Calculated properties

SrGe2O5 (space group P-1, No. 2) | r2SCAN meta-GGA | rms atomic displacement of strontium per Cartesian direction at 298 K 0.079 Å | rms atomic displacement of germanium per Cartesian direction at 298 K 0.062 Å | rms atomic displacement of oxygen per Cartesian direction at 298 K 0.078 Å
Ba2SiN2 (space group Cmce, No. 64) | r2SCAN meta-GGA | rms atomic displacement of barium per Cartesian direction at 298 K 0.106 Å | rms atomic displacement of silicon per Cartesian direction at 298 K 0.105 Å | rms atomic displacement of nitrogen per Cartesian direction at 298 K 0.119 Å
UBa2Cs2S6 (space group C2/m, No. 12) | r2SCAN+rVV10 | rms atomic displacement of cesium per Cartesian direction at 298 K 0.163 Å | rms atomic displacement of barium per Cartesian direction at 298 K 0.129 Å | rms atomic displacement of uranium per Cartesian direction at 298 K 0.097 Å | rms atomic displacement of sulfur per Cartesian direction at 298 K 0.126 Å
NiLa2Ba2Te2O12 (space group R-3, No. 148) | r2SCAN+U | rms atomic displacement of barium per Cartesian direction at 298 K 0.088 Å | rms atomic displacement of lanthanum per Cartesian direction at 298 K 0.072 Å | rms atomic displacement of nickel per Cartesian direction at 298 K 0.069 Å | rms atomic displacement of tellurium per Cartesian direction at 298 K 0.058 Å | rms atomic displacement of oxygen per Cartesian direction at 298 K 0.090 Å
Ca2Pt3O8 (space group R-3m) | r2SCAN meta-GGA | rms atomic displacement of calcium per Cartesian direction at 298 K 0.080 Å | rms atomic displacement of platinum per Cartesian direction at 298 K 0.063 Å | rms atomic displacement of oxygen per Cartesian direction at 298 K 0.080 Å
BiMg2BaSb (space group P3m1, No. 156) | r2SCAN+rVV10 | rms atomic displacement of barium per Cartesian direction at 298 K 0.106 Å | rms atomic displacement of magnesium per Cartesian direction at 298 K 0.114 Å | rms atomic displacement of bismuth per Cartesian direction at 298 K 0.102 Å | rms atomic displacement of antimony per Cartesian direction at 298 K 0.099 Å
Co5LiS8 (space group F-43m, No. 216) | r2SCAN meta-GGA | rms atomic displacement of lithium per Cartesian direction at 298 K 0.112 Å | rms atomic displacement of cobalt per Cartesian direction at 298 K 0.076 Å | rms atomic displacement of sulfur per Cartesian direction at 298 K 0.080 Å
KSr4B3O9 (space group Ama2, No. 40) | r2SCAN meta-GGA | rms atomic displacement of potassium per Cartesian direction at 298 K 0.136 Å | rms atomic displacement of strontium per Cartesian direction at 298 K 0.082 Å | rms atomic displacement of boron per Cartesian direction at 298 K 0.081 Å | rms atomic displacement of oxygen per Cartesian direction at 298 K 0.101 Å
10H-silicon carbide (space group P3m1, No. 156) | r2SCAN meta-GGA | rms atomic displacement of silicon per Cartesian direction at 298 K 0.049 Å | rms atomic displacement of carbon per Cartesian direction at 298 K 0.054 Å
Au3Na2RbAs2 (space group R-3m, No. 166) | r2SCAN+rVV10 | rms atomic displacement of rubidium per Cartesian direction at 298 K 0.138 Å | rms atomic displacement of sodium per Cartesian direction at 298 K 0.174 Å | rms atomic displacement of gold per Cartesian direction at 298 K 0.132 Å | rms atomic displacement of arsenic per Cartesian direction at 298 K 0.120 Å
Nb2ZrBa3O9 (space group P-3m1, No. 164) | r2SCAN meta-GGA | rms atomic displacement of barium per Cartesian direction at 298 K 0.079 Å | rms atomic displacement of zirconium per Cartesian direction at 298 K 0.055 Å | rms atomic displacement of niobium per Cartesian direction at 298 K 0.054 Å | rms atomic displacement of oxygen per Cartesian direction at 298 K 0.081 Å
NiZrP2 (space group P4/nmm, No. 129) | r2SCAN meta-GGA | rms atomic displacement of zirconium per Cartesian direction at 298 K 0.065 Å | rms atomic displacement of nickel per Cartesian direction at 298 K 0.072 Å | rms atomic displacement of phosphorus per Cartesian direction at 298 K 0.071 Å
HfZrO4 (HZO) (space group P-1, No. 2) | r2SCAN meta-GGA | rms atomic displacement of hafnium per Cartesian direction at 298 K 0.053 Å | rms atomic displacement of zirconium per Cartesian direction at 298 K 0.053 Å | rms atomic displacement of oxygen per Cartesian direction at 298 K 0.071 Å
Ir3YB2 (space group P6/mmm, No. 191) | r2SCAN meta-GGA | rms atomic displacement of yttrium per Cartesian direction at 298 K 0.082 Å | rms atomic displacement of iridium per Cartesian direction at 298 K 0.072 Å | rms atomic displacement of boron per Cartesian direction at 298 K 0.085 Å
SnMg2GeP4 (space group I-4, No. 82) | r2SCAN meta-GGA | rms atomic displacement of magnesium per Cartesian direction at 298 K 0.109 Å | rms atomic displacement of tin per Cartesian direction at 298 K 0.092 Å | rms atomic displacement of germanium per Cartesian direction at 298 K 0.088 Å | rms atomic displacement of phosphorus per Cartesian direction at 298 K 0.095 Å
CuS2O7 (space group P-1, No. 2) | r2SCAN meta-GGA | rms atomic displacement of copper per Cartesian direction at 298 K 0.111 Å | rms atomic displacement of sulfur per Cartesian direction at 298 K 0.108 Å | rms atomic displacement of oxygen per Cartesian direction at 298 K 0.134 Å
AlB2-type niobium diboride | r2SCAN meta-GGA | rms atomic displacement of niobium per Cartesian direction at 298 K 0.051 Å | rms atomic displacement of boron per Cartesian direction at 298 K 0.059 Å
Ga6Ta10N (space group P-31m, No. 162) | r2SCAN meta-GGA | rms atomic displacement of tantalum per Cartesian direction at 298 K 0.059 Å | rms atomic displacement of gallium per Cartesian direction at 298 K 0.065 Å | rms atomic displacement of nitrogen per Cartesian direction at 298 K 0.067 Å
MnAg2GeS4 (space group I-4, No. 82) | r2SCAN meta-GGA | rms atomic displacement of silver per Cartesian direction at 298 K 0.183 Å | rms atomic displacement of manganese per Cartesian direction at 298 K 0.131 Å | rms atomic displacement of germanium per Cartesian direction at 298 K 0.105 Å | rms atomic displacement of sulfur per Cartesian direction at 298 K 0.127 Å
CaSF (space group Cmce, No. 64) | r2SCAN meta-GGA | rms atomic displacement of calcium per Cartesian direction at 298 K 0.091 Å | rms atomic displacement of sulfur per Cartesian direction at 298 K 0.096 Å | rms atomic displacement of fluorine per Cartesian direction at 298 K 0.103 Å
monoclinic potassium chromium trifluoride | r2SCAN+U | rms atomic displacement of potassium per Cartesian direction at 298 K 0.144 Å | rms atomic displacement of chromium per Cartesian direction at 298 K 0.095 Å | rms atomic displacement of fluorine per Cartesian direction at 298 K 0.155 Å
Rb3CsSe2 (space group Pmc21, No. 26) | r2SCAN+rVV10 | rms atomic displacement of cesium per Cartesian direction at 298 K 0.180 Å | rms atomic displacement of rubidium per Cartesian direction at 298 K 0.184 Å | rms atomic displacement of selenium per Cartesian direction at 298 K 0.166 Å
LuTiO3 (space group Pnma) | r2SCAN+U | rms atomic displacement of lutetium per Cartesian direction at 298 K 0.071 Å | rms atomic displacement of titanium per Cartesian direction at 298 K 0.060 Å | rms atomic displacement of oxygen per Cartesian direction at 298 K 0.080 Å
PtGeS4 (space group C2/m, No. 12) | r2SCAN+rVV10 | rms atomic displacement of platinum per Cartesian direction at 298 K 0.066 Å | rms atomic displacement of germanium per Cartesian direction at 298 K 0.082 Å | rms atomic displacement of sulfur per Cartesian direction at 298 K 0.081 Å